- monoclinic Cd2OS(010) slab in Cm, #8, 9.7 Å thin film: DFT-PBEsol ionisation energy 5.74 eV
- Sc4ZrTi6Mn5P8 in Cmm2: DFT-r2SCAN (remark: doubtful) mean atomic volume 15.3 Å3/atom
- tetragonal Al4Ni5Sc(110) slab in P4/mmm, #123, 4.1 Å thin film: DFT (LDA) (remark: doubtful: it includes the strain energy of another functional's geometry) E_surf 1.87 J/m²
- monoclinic BiTl5Se4(110) slab in C2/m, #12, 8.3 Å thin film: DFT-r2SCAN electron affinity 3.04 eV
- HfZr2AuN in P4/mmm: DFT-PBEsol density of states within about 0.4 eV of the Fermi energy 0.644 states/eV per atom, G_Hill 83.58 GPa, Young's modulus E in the Hill approximation 216.9 GPa, alloy formation enthalpy from the Pm-3m parent compounds Hf3AuN and Zr3AuN -0.830 meV/atom, polycrystalline Poisson's ratio ν (Hill average) 0.297, longitudinal sound velocity vl (polycrystalline) 5.088 km s⁻¹
- hexagonal V5P3N in P6_3/mcm, #193, neutral O interstitial defect (O_i), vs. pure elements, 36 atoms/cell: DFT-PBEsol formation energy 2.27 eV
- rhombohedral Co3MoSi4 in R3, #146, neutral Mo antisite on the Si site (Mo_Si) (next to 6 Co, 1 Mo and 6 Si), vs. pure elements, 32 atoms/cell: DFT-PBEsol formation energy 2.00 eV
- monoclinic In5P3AsSb in Cm, #8, neutral P vacancy (V_P) (site 3 of 3), vs. pure elements, 30 atoms/cell: DFT-PBEsol formation energy 2.42 eV
- tetragonal Ni12Ti in I4/mmm, #139: DFT-r2SCAN unit cell dimension a 7.967 Å, lattice parameter c 4.593 Å
- orthorhombic ZnAgCuPt6 in Fmm2, #42: AM05 density of states within about 0.4 eV of the Fermi energy 0.906 states/eV per atom
- cubic RhAgCs2F6(110) slab in Fm-3m, #225, 6.2 Å thin film: DFT-HSE06 calculated energy band gap 3.15 eV
- tetragonal Cr3V2 in I4/mmm, #139, neutral vanadium antisite on the Cr site (14-fold site), 25 atoms per supercell: SCAN density of states within about 0.4 eV of the Fermi energy 0.833 states/eV per atom